| formula | symmetry | functional | remark | E$_{f}$ [eV/atom] | experimental value |
|---|---|---|---|---|---|
| KMgBi | No. 129 | PET-OMat-S (machine-learned potential) | - | -0.46 | - |
| HfPdSe$_{4}$ | No. 10 | rev-vdW-DF2 | - | -0.77 | - |
| Ti$_{3}$Ta$_{5}$C$_{4}$ | No. 156 | PET-OMat-S (machine-learned potential) | - | -0.55 | - |
| TaNb2VO10 | Pm | WC | doubtful: it includes the strain energy of another functional's geometry | -2.63 | - |
| WGeSi | No. 107 | LDA | - | -0.21 | - |
| Pb$_{2}$TiTaO$_{6}$ | No. 123 | PBEsol | - | -2.29 | - |
| Ga$_{2}$TeSe | No. 160 | r2SCAN+rVV10 | doubtful: it includes the strain energy of another functional's geometry | -0.51 | - |
| wurtzite InN | - | AM05 | - | -0.06 | formation enthalpy = -19.3 kJ/mol, or -0.1 eV/atom (wurtzite) |
| cubic HfO2 | Fm-3m | PBE | - | -3.54 | HfO2 (monoclinic, P21/c): formation enthalpy = -1144.7 kJ/mol (298 K) |
| marcasite FeTe2 | Pnnm | revPBE | doubtful: it includes the strain energy of another functional's geometry | -0.14 | formation enthalpy = -17.2 kcal/mol (298 K) |
| K$_{2}$Mn$_{2}$Sn$_{2}$O$_{7}$ | No. 162 | PBE+U | - | -1.94 | - |
| GaAl$_{3}$N$_{2}$P$_{2}$ | No. 6 | PBE | - | -0.69 | - |